Simulation summary

Q: What does SevenNet-0 (machine-learned potential) give for NiPdPtFe [Pmmm] (remark: without LO-TO splitting)?
A: The highest-frequency Γ mode without LO–TO splitting is 185 cm^-1.

Task: estimate the PBEsol result for Mo<sub>2</sub>WN<sub>3</sub> [Cmc2<sub>1</sub>] (+0.75% biaxial strain in the (001) plane).
Answer: cell volume per atom 10.0 Å³ per atom

Q: What does LDA give for InAl2AsSb2 [Cm]?
A: The reciprocal of the direction-averaged inverse hole effective mass is 0.135 mₑ, the shear modulus (VRH average) is 31.00 GPa, the Young's modulus (Voigt–Reuss–Hill average) is 78.82 GPa, the Poisson's ratio (Voigt–Reuss–Hill average) is 0.271 and the Vickers hardness (empirical model) is 4.682 GPa.

Q: What does rev-vdW-DF2 give for MoWSe<sub>2</sub>Te<sub>2</sub> [Pm] (+1% uniaxial strain along [100])?
A: The average DOS within approximately ±0.4 eV of the Fermi level is 0.317 states/eV per atom, the E<sub>strain</sub> is 1.083 meV/atom and the uniaxial stress (tension positive) is 1.437 GPa.

Task: estimate the LDA result for OsTaLi<sub>2</sub>O<sub>6</sub> [R3] (-2.4% biaxial strain in the (0001) plane).
Answer: total magnetic moment per atom 0.17 μB/atom

Q: What does PBE give for SnAu<sub>2</sub>MgSe<sub>4</sub> [C2/m]?
A: The average DOS within approximately ±0.2 eV of the Fermi level is 0.360 states/eV per atom.

Task: estimate the r2SCAN result for W<sub>4</sub>V<sub>3</sub>N<sub>7</sub> [P3m1] (-0.8% uniaxial strain along [0001]).
Answer: theoretical band gap 0.00 eV

Task: estimate the GW (G0W0@PBE) result for delafossite CuAlO2 [R-3m].
Answer: theoretical band gap 2.99 eV